[PBEsol on HSE06 geometries] 4H-SiC (P63mc), Mg on Si's site next to a vacancy of C, 4H polytype, charge +1, spin 1/2, on the hexagonal site of Si and the quasi-cubic site of C, about C1 symmetry, nucleus: C with 4 Si at 1.88 to 1.89 Å, 2.91 Å from the atom with the most spin, the 3rd highest in isotropic coupling's size of 3 such: carbon-13 contact hyperfine coupling = 6.83 MHz, b(¹³C) (where A∥ = a + 2b) = 5.65 MHz, Voronoi spin population of the atom = 0.053 electrons